* V4MnMo3 (space group Im-3m): rMS-RPBEl (remark: doubtful: it includes the strain energy of another functional's geometry) mixing energy relative to VMo and VMn in the Pm-3m structure 48.75 meV per atom